Compound; System; Functional; Remark; Free energy of reaction (each gas at 1 bar, 25 °C) [eV]; Free energy of reaction (each gas at 1 bar, 400 °C) [eV]; Free energy of reaction (each gas at 1 bar, 900 °C) [eV]
hydrogenated amorphous silicon carbide (SiC:H) with 42% H (modelled as Si40C44H60); reaction Si-C + CH3OH → Si-OCH3 + H-C of one molecule with one Si-C bond, at one 1.89 Å bond picked as typical, with the attacked Si bonded to 4 C, and the leaving C to 2 H and 2 Si at angles of 105°, 107° and 115° to the bond; r²SCAN+rVV10; "this method missed its lab check on reaction energies; the glass is a bond-switching model; other bonds change too"; 2.01; 2.74; 3.68
organosilicate glass (SiCOH) with one methyl group to three Si (modelled as Si30C10O55H30); reaction Si-O + HBr → Si-Br + H-O of one molecule with one Si-O bond, at one 1.62 Å bond picked for a low transition state, with the attacked Si bonded to 4 O, and the leaving O to 2 Si at an angle of 122° to the bond; r²SCAN+rVV10; "this method missed its lab check on reaction energies; the glass is a bond-switching model; the attacked bond doesn't fully break"; 0.89; 1.44; 2.15
glassy Nb₂O₅; reaction Nb-O + H2 → Nb-H + H-O of one molecule with one Nb-O bond, site selected as typical, Nb–O distance 1.86 Å, first shell of 6 O for the attacked Nb and 2 Nb for the leaving O, Nb–O–Nb = 145°; r²SCAN+rVV10; "this method missed its lab check on reaction energies; a learned potential made the glass; other bonds change too; the search is unsure in glasses with a metal; reducing the cations instead may be far more favourable; the attacked bond doesn't fully break"; 1.45; 1.95; 2.63
phosphorus-doped oxide (PSG) with 1 P per 8 Si (Si₃₂P₄O₇₄ cell); reaction P-O + H2S → P-SH + H-O of one molecule with one P-O bond, for one 1.55 Å bond taken as typical, with O (linking 1 P and 1 Si at 152°) displaced from the attacked P (4-fold coordinated by O); r²SCAN+rVV10; "this method missed its lab check on reaction energies; the glass is a bond-switching model"; 1.32; 1.96; 2.76
glassy Na₂Si₂O₅; reaction Na-O + NH3 → Na-NH2 + H-O of one molecule with one Na-O bond, single 2.27 Å bond chosen for low E_TS, 4 O around the attacked Na, 1 Si and 3 Na around the leaving O, whose other bonds make 88°, 120° and 139° with this one; r²SCAN+rVV10; "this method missed its lab check on reaction energies; a learned potential made the glass; other bonds change too; the search is unsure in glasses with a metal; includes a lasting rearrangement of the glass"; 0.66; 1.26; 2.01